Computed values

non-crystalline GeS$_{2}$, reaction S-S + H2 → S-H + H-S of one molecule with one S-S bond, at one 2.06 Å bond picked for a low transition state, for a low product and as typical, with the attacked S bonded to 1 S and 1 Ge, and the leaving S to 1 S and 1 Ge at an angle of 101° to the bond, with the molecule beside it, before it reacts by r2SCAN+rVV10 (remark: a learned potential made the glass) -> d(S_attacked–S_leaving) 2.06 Å, r(S_attacked–H_mol) for the molecule's attacking atom 3.24 Å, distance between the attacking H of the molecule and the transferred H 0.75 Å, distance between the leaving S and the transferred H 3.45 Å